Simulation summary

According to RPBE on rescaled r²SCAN geometries, the Mo-C pair (Mo on Cu's site and interstitial C) in Cu in Fm3̄m (108-atom host supercell) (remark: not checked against measurements; only an order of magnitude, with no vibrational entropy) has a log10 of the equilibrium pairing constant (the pairs' concentration over the product of the lone atoms', all per host atom, in dilute solution at 100 °C) of 18.9 and a log10 of the equilibrium pairing constant (the pairs' concentration over the product of the lone atoms', all per host atom, in dilute solution at 400 °C) of 10.8.